Simulation summary

At the r²SCAN ΔSCF on r²SCAN+rVV10 geometries level, an I atom (in HHfI2O; bonded to Hf; one of 2 alike) of the adsorbed product of the step O-HfI3* + H2O → O-HfI2(OH)* + HI (earlier: HfI4 binds at O-H and loses I as HI) on α-cristobalite SiO2 (101) with silanol number α_OH = 4.9 nm⁻² (single silanols) (surface coverage 0.61 nm⁻²) (remark: its lab check passed, but had no case like this; the product may have lower forms) shows an I 3d5/2 BE (vs. E_vac of the adsorbate-free surface, one-point calibration to experiment) of 625.32 eV.